(2×1)-reconstructed bare diamond(100) surface with unbuckled dimers, surface C atom (bonded to 3 C, and to O of the adsorbate; 0.1 Å above the adsorbate-free surface's top heavy atom) beside intact adsorbed MoO2Cl2, coverage 0.99 per nm² | r²SCAN+rVV10 (remark: partly dissociated, with a bond stretched by over 18%) | shortest bond length C-C 1.53 Å | longest bond length C-C 1.65 Å | bond length C-O (to the adsorbate) 1.41 Å
bare Ge(100), with buckled dimers (p(2×2)), C atom (bonded to 3 C) of intact adsorbed Pt(MeCp)Me3, coverage 0.78 per nm² | r²SCAN+rVV10 (remark: partly dissociated, with a bond stretched by over 18%; at best metastable, as a reacted form is lower) | shortest bond length C-C 1.36 Å | longest bond length C-C 1.49 Å | height above the adsorbate-free surface's top heavy atom 2.2 Å